r2SCAN gives lanthanum rhodate in #62 (temp. 600 K) a lattice thermal conductivity (κl) along [100] of 3.1 W m-1 K-1, a phonon thermal conductivity along b of 3.0 W m-1 K-1 and a κph ∥ c of 3.1 W m-1 K-1.

r2SCAN+rVV10 gives MgHgSn2P4 (magnesium mercury tin phosphide) in #82 (temp. 600 K) a lattice thermal conductivity (κl) along [100] of 1.9 W m-1 K-1, a phonon thermal conductivity along b of 1.9 W m-1 K-1 and a κph ∥ c of 1.5 W m-1 K-1.

r2SCAN+U gives SrMgV(PO4)2 in #2 (temp. 600 K) a lattice thermal conductivity (κl) along [100] of 1.8 W m-1 K-1, a phonon thermal conductivity along b of 1.4 W m-1 K-1 and a κph ∥ c of 1.5 W m-1 K-1.

r2SCAN predicts that NaBe4SbO7 in #186 (temp. 600 K) has a lattice thermal conductivity (kL) of 6.7 W m-1 K-1, a lattice contribution to thermal conductivity in the isotopically pure limit of 6.8 W m-1 K-1, a κph with boundary scattering for 100 nm grains of 5.1 W m-1 K-1, a thermal diffusivity of the lattice of 1.6 mm²/s, a volumetric heat capacity at constant volume of 4.10 MJ/(m³ K) and an anharmonic phonon linewidth as a percentage of phonon frequency (weighted by heat capacity) of 3.6.

r2SCAN gives MnV2Se2S2 in #12 (temp. 600 K) a lattice thermal conductivity (kL) of 1.9 W m-1 K-1, a lattice contribution to thermal conductivity in the isotopically pure limit of 1.9 W m-1 K-1, a κph with boundary scattering for 100 nm grains of 1.6 W m-1 K-1, a thermal diffusivity of the lattice of 0.88 mm²/s, a volumetric heat capacity at constant volume of 2.19 MJ/(m³ K) and an anharmonic phonon linewidth as a percentage of phonon frequency (weighted by heat capacity) of 5.1.

r2SCAN gives BaSr2O3 (barium strontium oxide) in #71 (temp. 300 K) a lattice thermal conductivity (κl) along [100] of 4.1 W m-1 K-1, a phonon thermal conductivity along b of 3.6 W m-1 K-1 and a κph ∥ c of 3.3 W m-1 K-1.

r2SCAN+rVV10 gives rhombohedral antimony in #166 (temp. 300 K) a lattice thermal conductivity (kL) of 6.1 W m-1 K-1, a lattice contribution to thermal conductivity in the isotopically pure limit of 6.1 W m-1 K-1, a κph with boundary scattering for 100 nm grains of 4.5 W m-1 K-1, a thermal diffusivity of the lattice of 4.6 mm²/s, a volumetric heat capacity at constant volume of 1.32 MJ/(m³ K) and an anharmonic phonon linewidth as a percentage of phonon frequency (weighted by heat capacity) of 1.1. Experiment gives it a thermal conductivity of 24.3 W/(m K) (rhombohedral, 298 K).

r2SCAN+rVV10 gives Y3BiS6 (yttrium bismuth sulfide) in #148 (temp. 600 K) a lattice thermal conductivity (kL) of 1.7 W m-1 K-1, a lattice contribution to thermal conductivity in the isotopically pure limit of 1.7 W m-1 K-1, a κph with boundary scattering for 100 nm grains of 1.2 W m-1 K-1, a thermal diffusivity of the lattice of 1.1 mm²/s, a volumetric heat capacity at constant volume of 1.56 MJ/(m³ K) and an anharmonic phonon linewidth as a percentage of phonon frequency (weighted by heat capacity) of 3.9.